First-principles data

Formula  Space group  Functional  Result  experiment
TeO3  Fd-3m  r2SCAN+rVV10  density 4.66 g/cm³; cohesive energy 3.71 eV/atom  TeO3 (α): density 5.08 g/cm³
Y₄HfC₉  I4/mmm, #139  DFT-r2SCAN  density 5.60 g/cm³; energy above competing phases 159 meV/atom; cohesive energy 6.88 eV/atom; states at Fermi level 0.26 per eV per atom  -
Hf18Mo8B3  C2/m  DFT-r2SCAN  density 12.29 g/cm³; energy above competing phases 36 meV/atom; cohesive energy 6.35 eV/atom; states at Fermi level 0.63 per eV per atom  -
SrPbCdO₄  Pmc2₁, #26  DFT-r2SCAN  density 7.88 g/cm³; energy above competing phases 4 meV/atom; cohesive energy 4.17 eV/atom  -
Zr3W2GaC4  P63/mmc  DFT-r2SCAN  density 9.65 g/cm³; energy above competing phases 75 meV/atom; cohesive energy 7.21 eV/atom; states at Fermi level 0.35 per eV per atom  -
ZnIn5Zr2O12  R3  DFT-r2SCAN  density 6.62 g/cm³; cohesive energy 5.18 eV/atom; states at Fermi level 0.081 per eV per atom  -
ordered In₀.₈Ga₀.₂N  Cmc2₁, #36  DFT-r2SCAN  density 6.80 g/cm³; energy above competing phases 16 meV/atom; cohesive energy 3.83 eV/atom  -
Sn₂GeN₄  Fd-3m, #227  DFT-r2SCAN  density 7.23 g/cm³; energy above competing phases 171 meV/atom; cohesive energy 4.11 eV/atom  -
Ti3Ta5C4  P21  DFT-r2SCAN  density 11.22 g/cm³; energy above competing phases 24 meV/atom; cohesive energy 7.73 eV/atom; states at Fermi level 0.50 per eV per atom  -
Ca4Bi2O9  R32  DFT-r2SCAN  density 5.35 g/cm³; energy above competing phases 40 meV/atom; cohesive energy 4.78 eV/atom  -
Co3Si6H  P-3m1  DFT-r2SCAN  density 4.83 g/cm³; energy above competing phases 75 meV/atom; cohesive energy 4.74 eV/atom; states at Fermi level 0.26 per eV per atom  -
Be2TeSe  I-42d  DFT-r2SCAN  density 4.70 g/cm³; energy above competing phases 28 meV/atom; cohesive energy 3.77 eV/atom  -
BiMgZnInO₆  Pna2₁, #33  DFT-r2SCAN  density 6.83 g/cm³; energy above competing phases 11 meV/atom; cohesive energy 4.20 eV/atom  -
W₂NiC₃  R3m, #160  DFT-r2SCAN  density 13.19 g/cm³; cohesive energy 7.02 eV/atom; states at Fermi level 0.156 per eV per atom  -
BeGeN2  Pna21  DFT-r2SCAN  density 4.93 g/cm³; energy above competing phases -165 meV/atom; cohesive energy 5.05 eV/atom  -
ZrNi2Be3  Cmmm  DFT-r2SCAN  density 5.91 g/cm³; energy above competing phases 47 meV/atom; cohesive energy 4.80 eV/atom; states at Fermi level 0.54 per eV per atom  -
ordered TiTaV₃Ga₀.₅Al₁.₅C₃  P-6m2, #187  DFT-r2SCAN  density 6.80 g/cm³; energy above competing phases 34 meV/atom; cohesive energy 6.29 eV/atom; states at Fermi level 0.46 per eV per atom  -
V2Be3Si  R-3m  DFT-r2SCAN  density 4.28 g/cm³; energy above competing phases 6 meV/atom; cohesive energy 4.69 eV/atom; states at Fermi level 0.10 per eV per atom  -
Tl₂SrO₄  Pnma, #62  DFT-r2SCAN  density 9.15 g/cm³; energy above competing phases -32 meV/atom; cohesive energy 3.96 eV/atom  -
YSc₂Te₃  P6₃/mmc, #194  r2SCAN+rVV10  density 5.85 g/cm³; energy above competing phases 61 meV/atom; cohesive energy 4.75 eV/atom; states at Fermi level 0.41 per eV per atom  -
TiV₃Os₃C₂  P6₃mc, #186  DFT-r2SCAN  density 12.22 g/cm³; energy above competing phases 170 meV/atom; cohesive energy 6.82 eV/atom; states at Fermi level 0.72 per eV per atom  -
LaYScAlO₆  P-1, #2  DFT-r2SCAN  density 5.61 g/cm³; energy above competing phases 45 meV/atom; cohesive energy 6.97 eV/atom  -
Zr₃P  Cmcm, #63  DFT-r2SCAN  density 6.32 g/cm³; energy above competing phases 29 meV/atom; cohesive energy 6.03 eV/atom; states at Fermi level 0.75 per eV per atom  -
Hf₅CuSn₃  P6₃/mcm, #193  r2SCAN+rVV10  density 12.02 g/cm³; energy above competing phases -14 meV/atom; cohesive energy 5.78 eV/atom; states at Fermi level 0.74 per eV per atom  -